Computed values

Task: estimate the CHGNet 0.3.0 (machine-learned potential) result for goethite (HFeO2) (Pnma) (+1.5% biaxial strain in the (001) plane, other dimensions held) (remark: not the ground state).
Answer: energy relative to the unstrained cell 2.762 meV/atom and mean in-plane stress, positive in tension 3.111 GPa

Q: What does PET-MAD-S 1.6+D3(BJ) (machine-learned potential) give for BiSbSe3 (R3m)?
A: The volume is 28 Å³ per atom.

Q: What does GGA-PBEsol give for Fe5Co4Pd (P4/mmm)?
A: The density is 9.024 g/cm³, the mean distance to the nearest neighbour is 2.439 Å, the lattice constant a is 2.754 Å, the lattice constant c is 15.08 Å and the mean distance from the Pd site to its 8 nearest neighbours is 2.646 Å.

Task: estimate the r²SCAN result for a 2D slab of TiGePTe$_2$ (+1% biaxial strain in its plane).
Answer: density of states within about 0.2 eV of the Fermi level 0.360 states/eV per atom

Q: What does GGA-PBE give for Sr$_2$SbVO$_6$ (Pm, No. 6) (+2% uniaxial strain along [100], other dimensions held) (remark: doubtful: the k-mesh, or the interpolation on it, may be too coarse)?
A: The net moment is 0.1 μB per atom.

Task: estimate the GGA-PBEsol result for AlBN$_2$ (Pmc2$_1$, No. 26) (+3% uniaxial strain along [100]).
Answer: longest distance from Al to its first shell of neighbours 1.892 Å and mean transverse strain -0.496 %

Q: What does GGA-PBE give for ScVH2 (Pmmm) (on the lattice of ScNbH2)?
A: The mean distance to the nearest neighbour is 1.920 Å and the mean distance from the V site to its 4 nearest neighbours is 1.866 Å.

Task: estimate the GGA-PBE result for Zn$_2$Mg$_5$O$_7$ (C2/m, No. 12).
Answer: mean electron mass 0.29 electron masses